Calculations on a (1 1 0)-oriented WPt5Zn4 surface (P4/mmm) (3.9 Å film) with DFT-HSE06 yield a computed electronic band gap of 0.00 eV.